Computed values

NaY(CO3)2 (space group Pmc21)
functional: DFT-HSE06
remark: the crystal is unstable
energy to give off CO2: 0.47 eV per molecule